{"compound": "F6MgSn", "space_group": "P312", "method": "PET-MAD-S 1.6 (machine-learned potential)", "K0 [GPa]": 54}
{"compound": "CdCu2S2SiTe2", "space_group": "Fmm2", "method": "MACE-MPA-0+D3(BJ) (machine-learned potential)", "K0 [GPa]": 63}
{"compound": "S3SeSr4", "space_group": "Pm-3m", "method": "PBEsol", "K0 [GPa]": 51}
{"compound": "Cu2SnZr", "space_group": "Fm-3m", "method": "PBEsol", "K0 [GPa]": 130}
{"compound": "AlIr2Sn2", "space_group": "P-3m1", "method": "HSE06", "K0 [GPa]": 168}
{"compound": "BaCu2S3SeTi", "space_group": "P1", "method": "PBEsol", "K0 [GPa]": 47}
{"compound": "In8NP7", "space_group": "P-4m2", "method": "PET-OMat-S (machine-learned potential)", "K0 [GPa]": 62}
{"compound": "BaHN", "space_group": "I4mm", "method": "SevenNet-l3i5 (machine-learned potential)", "K0 [GPa]": 35}
{"compound": "Rb4S5Se", "space_group": "Cm", "method": "PBEsol", "K0 [GPa]": 16}
{"compound": "MoN2Ti", "space_group": "P-6", "method": "PBEsol", "K0 [GPa]": 299}
{"compound": "Si7Sn", "space_group": "I-42m", "method": "r2SCAN", "K0 [GPa]": 88}
{"compound": "Cu5PdV2", "space_group": "C222", "method": "PBEsol", "remark": "not the ground state", "K0 [GPa]": 172}
{"compound": "C2KS2", "space_group": "I4/mmm", "method": "PBEsol", "K0 [GPa]": 10}
{"compound": "OSc6Y2", "space_group": "Fm-3m", "method": "PBEsol", "K0 [GPa]": 51}
{"compound": "AuCuPt2", "space_group": "P4/mmm", "method": "PBEsol", "K0 [GPa]": 227}
{"compound": "Cs2Li4PSb", "space_group": "Pmm2", "method": "PBEsol", "K0 [GPa]": 19}
{"compound": "Cd2O8Sn3", "space_group": "C2/m", "method": "PBEsol", "K0 [GPa]": 112}
{"compound": "Al4LaRhSi2", "space_group": "P4/mmm", "method": "PBEsol", "K0 [GPa]": 107}
{"compound": "AlAsGaSb", "space_group": "Pmc21", "method": "PBEsol", "K0 [GPa]": 60}
{"compound": "Mo3Ta2", "space_group": "Fmmm", "method": "PBEsol", "K0 [GPa]": 250}
{"compound": "BCu2GaTe4", "space_group": "I-4", "method": "PET-MAD-S 1.6 (machine-learned potential)", "K0 [GPa]": 59}
{"compound": "GaHfZr", "space_group": "P63/mmc", "method": "PBEsol", "K0 [GPa]": 121}
{"compound": "MgZn2C3N6", "space_group": "C2/m", "method": "PET-OMat-S (machine-learned potential)", "K0 [GPa]": 96}
{"compound": "Pd3Si", "space_group": "Pm-3m", "method": "LDA", "K0 [GPa]": 226}
{"compound": "Nb4Si4Ta3Ti", "space_group": "C2/m", "method": "PET-OMat-S (machine-learned potential)", "K0 [GPa]": 176}
{"compound": "Ag2BC2", "space_group": "I4/mmm", "method": "PET-OMat-S (machine-learned potential)", "K0 [GPa]": 82}
{"compound": "Al5Rh4Ru", "space_group": "P4/m", "method": "MACE-MPA-0 (machine-learned potential)", "K0 [GPa]": 206}
{"compound": "S6SnTaZr", "space_group": "P3m1", "method": "HSE06+D3(BJ)", "K0 [GPa]": 49}
{"compound": "Cs2PbSe4Zn2", "space_group": "C2/m", "method": "PBEsol", "K0 [GPa]": 27}
{"compound": "Br2IRb", "space_group": "R-3m", "method": "HSE06", "K0 [GPa]": 8}
{"compound": "Pt3Pd3Ge2Si", "space_group": "P-6", "method": "PBEsol", "K0 [GPa]": 201}
{"compound": "BaO8V2Zr", "space_group": "P-3m1", "method": "PBEsol+U", "K0 [GPa]": 69}